Simulation summary

r²SCAN gives Hf3Nb3Ge2Si (#189) an average volume per atom of 18.0 Å³/atom.
GFN1-xTB (tight binding) gives Ti4AlN3 (P63/mmc) (+1% biaxial strain in the (10-10) plane) an E_strain of 2.010 meV/atom and an average in-plane stress (tensile positive) of 3.095 GPa.
TASK gives AlB4N5 (#82) (-3% uniaxial strain along [001]) a calculated E_gap of 4.79 eV.
PET-OMat-S (machine-learned potential) predicts that WCu8 (I4/mmm) (remark: without LO-TO splitting) has a highest phonon wavenumber at q = 0 (without LO–TO splitting) of 259 cm-1.
MVS predicts that Co2AuSn (#123) (-1% biaxial strain in the (100) plane) has a calculated E_gap of 0.00 eV.
WC gives BiCuHf2N4 (#63) an average volume per atom of 12.7 Å³/atom.
r2SCAN+D3(BJ) predicts that LaZnGeI (R-3m) (+2.4% biaxial strain in the (0001) plane) has an average volume per atom of 29.9 Å³/atom.
rVV10 predicts that TiTa2NbS8 (P2/m) has a density of electronic states g(E) within roughly 0.4 eV on either side of the Fermi level of 0.515 states/eV per atom, a Voigt–Reuss–Hill shear modulus of 30.57 GPa, an aggregate Young's modulus Y (VRH) of 75.41 GPa and a Hill-averaged Poisson ratio of 0.233.
GGA-PBEsol predicts that Pt2Ti3Al5 (#123) has a formation energy per atom of -0.65 eV atom⁻¹.
r²SCAN predicts that HfZr2O (#5) (at 9 GPa) has a density of electronic states g(E) within roughly 0.2 eV on either side of the Fermi level of 0.539 states/eV per atom.
r²SCAN predicts that Ca2CoBiO6 (C2/m) has a mass per unit volume of 6.188 g/cm³, an average nearest-neighbor distance of 2.022 Å, a lattice parameter a of 9.418 Å, a lattice parameter b of 5.496 Å, a unit cell dimension c of 5.573 Å and a cell angle beta (conventional cell) of 124.3 deg.
PET-OMat-S (machine-learned potential) gives LiNiC2O6 (#148) an elastic stiffness constant C44 of 20.51 GPa, a Hill-averaged Poisson ratio of 0.234, a polycrystalline longitudinal sound velocity of 5.778 km/s, an isotropic aggregate VS of 3.406 km/s and a ΘD (elastic) of 528.4 K.
r2SCAN0 predicts that Mg3Hg3Se5Te (#156) has a calculated E_gap of 0.98 eV.
LDA gives In4AlP4Sb (#44) (at 1 GPa) (remark: doubtful: the gap is so narrow that the bands may be inverted) a directional harmonic mean hole mass ⟨1/mh*⟩⁻¹ of 0.104 m₀.
rSCAN gives NiCoSi4 (#166) (remark: doubtful: it includes the strain energy of another functional's geometry) a formation energy per atom of -0.40 eV atom⁻¹.
GGA-PBEsol gives LuZrSbO6 (#149) an average volume per atom of 12.9 Å³/atom.
r²SCAN gives MnCu4Hg5 (#123) (+2.4% biaxial strain in the (001) plane, other dimensions held) (remark: doubtful) an E_strain of 11.73 meV/atom.
GGA-PBEsol predicts that ZnIn2PbAs4 (#121) has a mass per unit volume of 6.092 g/cm³, an average nearest-neighbor distance of 2.535 Å, a lattice parameter a of 6.006 Å, a unit cell dimension c of 12.12 Å and a ⟨dNN⟩ (Pb site, 4-fold coordination) of 2.722 Å.
r²SCAN gives MgCr3VSe8 (#160) (on the lattice of MgCr3VS8) a net magnetic moment μ of 0.69 μB/atom.
MACE-MPA-0 (machine-learned potential) gives Co3FeNi2 (P3m1) an elastic stiffness constant C44 of 55.38 GPa, a Hill-averaged Poisson ratio of 0.327, a polycrystalline longitudinal sound velocity of 5.481 km/s, an isotropic aggregate VS of 2.777 km/s and a ΘD (elastic) of 414.8 K.
GGA-PBEsol predicts that FePt6Ni (#123) (+3% biaxial strain in the (001) plane) has a density of electronic states g(E) within roughly 0.4 eV on either side of the Fermi level of 1.278 states/eV per atom, a spin polarization near the Fermi level of -16.56 %, a maximum site-projected spin moment of 3.196 μ_B, an E_strain of 20.68 meV/atom and an average in-plane stress (tensile positive) of 7.145 GPa.
GW (G0W0 from PBEsol) predicts that InGaAl8As4P6 (#6) (-1.5% biaxial strain in the (001) plane) has a calculated E_gap of 1.75 eV.
EAM (force field) predicts that Ti2CoAl3 (#194) (remark: doubtful: it relaxed to a cell whose proportions differ from the given one's by over 8%) has an elastic stiffness constant C44 of 23.40 GPa, a Hill-averaged Poisson ratio of 0.376, a polycrystalline longitudinal sound velocity of 5.569 km/s, an isotropic aggregate VS of 2.481 km/s and a ΘD (elastic) of 331.1 K.
HSE06 gives SnSeO5 (C2/c) a strong-absorption onset (α = 10 μm⁻¹) of 5.192 eV, a reflectance at 589 nm of 8.218 %, a refractive index at 589 nm of 1.804, an optical constant k at λ = 589 nm of 0.000, a refractive index at 193 nm of 1.956 and an optical constant k at λ = 193 nm of 0.444.